HSEsol gives an ultrathin sheet of FeGeOSe in Pca21 (thickness 1 layer) (remark: not the ground state) an E_vac − E_CBM of 3.5 eV.
rVV10 gives an ultrathin sheet of CoF12Sb2 in P-1 (2 monolayers) an E_vac − E_CBM of 7.3 eV.
PBEsol predicts that the (110) surface of GaAl2P3 in Cmc21 (7.6 Å film) has an E_vac − E_CBM of 3.9 eV.
PBEsol predicts that a (10-10) slab of cesium tin chloride (Cs2SnCl6) in P-3m1 (18.7 Å thick film) has an E_vac − E_CBM of 3.7 eV.
HSE06 predicts that a (110) slab of zirconium titanium oxide (ZrTiO4) in I41md (7.1 Å thick film) has an E_vac − E_CBM of 4.2 eV.
r²SCAN predicts that a (001) slab of aluminum molybdenum oxide (Al2MoO6) in P42/mnm (17.1 Å thick film) has an E_vac − E_CBM of 4.1 eV.
HSE06 predicts that Cd2Pb4Se5Te(10-10) surface in P-3m1 (3.7 Å thick film) has an E_vac − E_CBM of 3.7 eV.
r²SCAN predicts that Ge2Si(101) surface in I41/amd (d_slab = 11.6 Å, hydrogen termination) has an E_vac − E_CBM of 3.3 eV.
HLE17 gives the (100) surface of GaAl4PAs4 in Imm2 (8.0 Å film) an E_vac − E_CBM of 4.6 eV.
HISS predicts that the (11-20) surface of FrRuF6 in R-3m (12.2 Å film) has an E_vac − E_CBM of 5.8 eV.
HSE06 gives the (001) surface of LiBeN in P21/c (4.7 Å film) an E_vac − E_CBM of 3.5 eV.
PBEsol gives a (110) slab of silver palladium tin fluoride (Ag2PdSnF8) in P-1 (3.7 Å thick film) an E_vac − E_CBM of 5.4 eV.
PBEsol gives a (11-20) slab of indium aluminum phosphide (In2Al3P5) in R3m (8.0 Å thick film) an E_vac − E_CBM of 4.3 eV.
WC gives chalcopyrite AlAs2Ga(110) surface (10.0 Å thick film) an E_vac − E_CBM of 4.4 eV.
HISS gives a sheet of LaPtI an E_vac − E_CBM of 3.9 eV.
HISS+SOC predicts that the (010) surface of Bi2InS4I in C2/m (5.9 Å film) has an E_vac − E_CBM of 4.5 eV.
N12-SX predicts that Ba2HPPd(100) surface in P21/m (13.0 Å thick film) has an E_vac − E_CBM of 1.1 eV.
PBEsol predicts that the (10-10) surface of AlTiSiN in P63mc (4.9 Å film) (remark: doubtful: a label or description may not fit the structure that was computed) has an E_vac − E_CBM of 3.7 eV.
PBEsol predicts that Ga2In2PSb3(11-20) surface in P3m1 (6.5 Å thick film) has an E_vac − E_CBM of 4.4 eV.
HSE06 gives GeSn4Te5(100) surface in I4 (19.7 Å thick film) an E_vac − E_CBM of 3.6 eV.
r²SCAN gives AsCdPPb(010) surface in Cc (4.3 Å thick film) an E_vac − E_CBM of 4.3 eV.
HSE06 gives the (11-20) surface of TlAsTe2 in R3m (6.2 Å film) an E_vac − E_CBM of 3.9 eV.
HISS gives Br2Cl2Cs2Pb(100) surface in I4/mmm (14.0 Å thick film) an E_vac − E_CBM of 2.2 eV.
HSEsol gives CdHK2Sb(010) surface in P21/m (4.8 Å thick film) an E_vac − E_CBM of 1.3 eV.